DFT results

- Ba3HfSn2O9 in P-3m1, trigonal: PBEsol elastic constant C13 95.70 GPa, elastic constant C33 282.8 GPa, elastic constant C44 101.2 GPa, Poisson's ratio (Hill average) 0.243
- VCrPd14 in P4/mmm, tetragonal, neutral v_Pd center (site 5 of 5), 32-atom supercell, elemental reference states: PBEsol (remark: doubtful) defect formation energy 1.65 eV